Computed values

Task: estimate the r²SCAN result for the Ca-Cu-Al compound Ca2CuAl in No. 38.
Answer: occupation n_3d per Cu atom 9.8, Cu 3d-band center vs. EF (occupied states) -3.13 eV, occupation n_3p per Al atom 3.2 and Al 3p-band center vs. EF (occupied states) -1.69 eV

Q: What does r²SCAN+rVV10 give for C3H12Ga2N2Se7 in P21?
A: The compression modulus is 18 GPa.

Q: What does r²SCAN give for the Zr-Co-Zn compound Zr2CoZn in No. 123?
A: The magnitude of the Co quadrupole coupling constant is 17.8 MHz, the position of the highest-frequency peak in the cobalt NQR spectrum is 3.81 MHz, the Vzz(Zn) is -0.47 ×10²¹ V/m², the EFG asymmetry parameter η at the Zn site is 0.00, the magnitude of the Zn quadrupole coupling constant is 1.38 MHz and the position of the highest-frequency peak in the zinc NQR spectrum is 0.414 MHz.

Task: estimate the r²SCAN result for VMoB2 (vanadium molybdenum boride) in No. 26.
Answer: ΔHf -0.72 eV/atom

Task: estimate the HSE06 result for K5PdAuO2 (potassium palladium gold oxide) in No. 123.
Answer: computed band gap 1.03 eV

Task: estimate the r²SCAN result for the Co-Ir compound CoIr2 in No. 164.
Answer: average QTAIM charge of Co 0.42 e and average QTAIM charge of Ir -0.21 e

Task: estimate the r²SCAN result for the Fe-Ni-Rh compound Fe2Ni9Rh in No. 123.
Answer: Fe 3d partial density of states at the Fermi level per eV per Fe atom 0.44, Ni 3d partial density of states at the Fermi level per eV per Ni atom 0.81 and Rh 4d partial density of states at the Fermi level per eV per Rh atom 1.38

Q: What does r²SCAN+rVV10 give for C5H12AlN in No. 14?
A: The magnitude of the Al quadrupole coupling constant is 13.4 MHz and the position of the highest-frequency peak in the aluminum NQR spectrum is 3.61 MHz.